formula; system; functional; remark; thermodynamically stable charge state for all Fermi levels in the gap of amorphous InGa3Zn2O8 [e]
Sn_Ga near the a-HfO2/a-InGa3Zn2O8 interface; 1.4 Å deep in the a-InGa3Zn2O8 layer measured from interface 1, bonded to 5 O; HSE06; "one site in one model; shallow levels aren't counted; includes a wider rearrangement of the stack; a lower state of another sort isn't counted"; 1
Sn_Ga near the a-Al2O3/a-InGa3Zn2O8 interface; 2.2 Å deep in the a-InGa3Zn2O8 layer measured from interface 1, bonded to 4 O; HISS; "one site in one model; shallow levels aren't counted"; 1